First-principles data

According to rev-vdW-DF2 with spin-orbit coupling, a heterobilayer of parallel GaSe-type AlS stacked on PtS₂ in the AbC AbbA configuration (sites lettered from the bottom, anions in capitals, strained to a common lattice) (remark: not checked against measurements) has a VBM energy at 0.30 of the way from Γ to K, with the vacuum level above the slab set to zero of -5.946 eV, a VBM weight on layer 1 from the bottom of 72 %, a VBM weight on layer 2 from the bottom of 28 %, an EC − E_vac (vacuum above, CBM at k = Γ + 0.46(M − Γ)) of -4.511 eV, a fraction of the CBM probability density in layer 1 from the bottom of 97 % and a fraction of the CBM probability density in layer 2 from the bottom of 3 %.